Computed values

free monolayer of h-BN, one impact of a neutral 75 eV Ar atom, incident along the normal, aimed at a point 0.1 Å from the highest B atom, on a line that passes 0.10 Å from B at the top and 1.38 Å from N at the top, slab at 0 K; RPBE on r²SCAN geometries (remark: not checked against measurements; one trajectory, not a mean); lasting change in total energy on going from the undisturbed target and free incident particle to the relaxed target plus any departed particles at rest 15.60 eV
Br-terminated Si(100)-(2×1) (one Br per dimer atom), one impact of a neutral 5 eV H atom, incident along the normal, aimed at a point 0.1 Å from the highest Si atom, on a line that passes 0.77 Å from Br 2.1 Å above the top and 0.10 Å from Si at the top, slab at 0 K; PBEsol on r²SCAN geometries (remark: not checked against measurements; a longer run might end differently; one trajectory, not a mean); lasting energy change (of the relaxed slab holding the H and whatever left it, at rest, over the untouched slab and the free projectile) -1.20 eV
bare monoclinic HfO2(-111), one impact of a neutral 35 eV Ar atom, incident along the normal, aimed at a point 0.1 Å from the highest atom, which is O, on a line that passes 0.10 Å from O at the top and 1.82 Å from Hf 0.9 Å below the top, slab at 0 K; PBEsol on r²SCAN geometries (remark: not checked against measurements; one trajectory, not a mean); lasting change in total energy on going from the undisturbed target and free incident particle to the relaxed target plus any departed particles at rest 1.30 eV